DFT results

We ran r²SCAN+rVV10 on Fe₂SiO₃Se in P-1, No. 2 and found that its largest atomic moment is 3.45 μB, its magnetisation is 0.00 T and its lead of parallel spins over the best other order is -98 meV per magnetic atom.